DFT results

| compound | symmetry | method | bulk modulus [GPa] |
|---|---|---|---|
| rhodium gallium bromide (RhGaBr6) | C2, monoclinic | rVV10 | 23 |
| HgSbAs | P3m1, trigonal | PET-OMAD-S (machine-learned potential) | 36 |
| barium magnesium germanide (BaMgGe) | Pnma, orthorhombic | DFT-PBEsol | 36 |
| titanium niobium germanide (TiNbGe) | P-62m, hexagonal | DFT-PBEsol | 173 |
| ScAlWO6 | P-31c | DFT-PBEsol | 201 |
| GaAsO4 | I-4 | PET-OMat-S (machine-learned potential) | 24 |
| HfReS2Te2 | P3m1, trigonal | r2SCAN+rVV10 | 43 |
| BaMg2Zn2 | C2/m | DFT-PBEsol | 31 |